Computed values

According to r2SCAN meta-GGA, a (010) slab of MgAg5Al2 (space group Fmm2) has a surface energy of 0.92 J/m2. According to r²SCAN+rVV10, CsBeSbSe3 (space group Cmc2_1) has a magnetic moment of 0.00 μB/atom. At the r2SCAN meta-GGA level, the (010) surface of Ga3AlN4 (space group Pm) shows a surface energy of 2.15 J/m2. According to the Bethe-Salpeter equation (on r²SCAN's bands), B2F4 (space group P2_1/c) has a binding energy of the lowest singlet exciton by the Bethe-Salpeter equation of 3.856 eV, a height of the lowest singlet exciton above the lowest triplet of 1614.0 meV, a best-polarised oscillator strength of the first bright exciton of 1.52 per nm³, a total oscillator strength of the first bright exciton of 0.51 per nm³, a separation of the lowest singlet from the first that isn't dark of 0.000 meV and a height of the first bright exciton above the lowest singlet of 0.000 meV. At the Boltzmann equation in the hybrid HSE06 level, B1 ScAs (temperature: 300, grain: 20) shows a mean width of the phonons, as a share of their frequency, at 300 K by the Boltzmann equation in HSE06 of 0.46 % and a share of the lattice thermal conductivity that is tunnelling between modes at 300 K by the Boltzmann equation in HSE06 of 0.26 %. At the an independent-particle absorption spectrum (r²SCAN, shifted to HSE06's gap) level, ScGaN2 (space group Pna2_1) shows a theoretical height of the onset of absorption above the band gap of 0.16 eV, a birefringence at 589 nm of 0.017 and a refractive index at 589 nm of 2.41. At the Meep, on r²SCAN level, Ho4PtCu3 (space group Im-3m) shows a wire-grid extinction ratio at 248 nm of 33.4 dB and a wire-grid transmittance at 248 nm of 44 %. At the r²SCAN+rVV10 level, Hf2SnSb3 (space group P-4m2) shows a formation energy of -0.44 eV/atom.